Calculated properties

With r2SCAN+rVV10, we obtain for one Ar atom in hydrogenated a-SiC containing 42 atom % H (Si$_{40}$C$_{44}$H$_{60}$ supercell) (site of lowest insertion energy in one supercell, nearest atom of the unperturbed glass 2.85 Å from its center, tightest contact Ar–H 2.86 Å) (remark: not checked against measurements; the glass is a bond-switching model) an E(host + dissolved gas) − E(host) − E(free gas) of -0.30 eV and a zero-point correction to the dissolution energy of 0.01 eV.

With r2SCAN on r2SCAN+rVV10 geometries, we obtain for a surface O atom (bonded to 2 Al, and to O of the adsorbate; 2.0 Å below the adsorbate-free surface's top heavy atom) beside adsorbed atomic O on amorphous Al2O3 with 7.2 F per nm² (coverage 0.90 per nm²) (remark: one small patch, and a learned potential made the glass; the surface is metastable, as it has a lower form; a bond of the surface opens) a ground-state QTAIM charge of O of -0.96 e and a Bader atomic charge q(O) in the core-hole final state, hole charge counted of -0.55 e.

With ωB97M-V//ωB97X-D3(BJ), we obtain for the gas-phase DEA reaction GaF$_3$(C$_2$H$_4$) + e⁻ → GaF$_2$(C$_2$H$_4$) + F⁻ (remark: not checked against measurements) a thermochemical threshold at 0 K of 1.95 eV.

Calculations on the reaction Ru(tmm)(CO)3 → Ru(tmm)(CO)2* + CO* (Ru(tmm)(CO)3 = tricarbonyl(trimethylenemethane)ruthenium) at a full inhibitor layer of butylphosphonic acid (bound by BuPO3H2 → PC4H10O3* + ½ H2; 5.9 per nm²) on bare Mo(110) (1.54 nm² cell, gas at 10 Pa) with transition-state theory on optB88-vdW//r2SCAN+rVV10 (remark: not checked against measurements; a surface atom is drawn up, over an unknown barrier; from a constrained structure, not a true saddle; its electronic state is in doubt; the inhibitors move aside, over an unknown barrier; with estimated vibrations) yield a common logarithm of the forward reaction rate coefficient (per second, from the adsorbed state) at 250 °C of -85.7.

With optB88-vdW//rev-vdW-DF2, we obtain for Co(tmeda)Cl$_2$* + AlI$_2$* → Co(tmeda)Cl* + AlClI$_2$* on the Al/Co-terminated CoAl(110) surface (tmeda: tetramethylethylenediamine) (remark: this method puts whole depositions too far uphill; a bond is so stretched that an adsorbate may be little more than its pieces; an adsorbate has partly split) an energy change of the surface reaction, each species adsorbed on its own of -1.09 eV.

With r2SCAN+rVV10, we obtain for the reaction SnCl2(g) → SnCl2* (addition to dangling bonds; the Sn atom bridges the two sites) at the two atoms of one dimer (bare Ge and bare Ge) on (001)-oriented Si with an otherwise H-saturated 2×1 surface reconstruction (in-plane supercell area of 2.36 nm²) (remark: not checked against measurements) a ΔE$_{rxn}$ (separated reactants → product) of -1.34 eV.

With r2SCAN, we obtain for a Zn atom (bonded to 4 O; 1.74 Å from the defect) at an O vacancy (charge +2; the missing O was bonded to 1 In, 1 Ga and 2 Zn; nearest metals Zn at 1.7 Å, Zn at 2.1 Å, Ga at 2.3 Å, In at 2.7 Å and Zn at 3.1 Å) in amorphous In-Ga-Zn oxide (In:Ga:Zn = 1:1:4) (remark: not checked against measurements; a learned potential made the glass; without the cell's charged background, about 0.2 eV higher per unit of positive charge; with the core hole its sign may differ) an initial-state zinc 1s core-electron binding energy minus its mean value in the film without defects of 0.52 eV and an initial-state Zn 1s core-level shift (CLS) from the same atom's binding energy in the pristine structure of 0.30 eV.

With CCSD(T)//ωB97X-D3(BJ), we obtain for the gas-phase electron-impact dissociative ionization e + BClI$_2$ → BClI⁺ + I + 2e (remark: not checked against measurements) a thermochemical threshold at 0 K of 10.32 eV.